Calculated properties

According to DFT-PBEsol, B$_{2}$Ir$_{3}$Sr (P6/mmm) has a mean linear thermal expansion at 300 K in the full quasi-harmonic approximation by PBEsol of 7.7 10⁻⁶/K and a share of the positive part of the expansion at 300 K that modes with a negative Grüneisen parameter cancel, by PBEsol of 0.0 %.